{"compound": "amorphous HfO2 with 6.7×10¹⁴ F atoms/cm²", "system": "ligand transfer F* + BBr3 → Br* + BFBr2, which hands Br to a top Hf atom (originally bonded to 5 F and 1 O), lateral cell area of 1.19 nm²", "method": "RPBE//r2SCAN+rVV10", "remark": "not checked against measurements; one patch of a glass that a learned potential made; the surface is metastable, as it has a lower form", "lowest bound-state energy found, referenced to the separated reactants [eV]": -0.46, "reaction energy from the strongest-bound state located to the separated products [eV]": 0.16}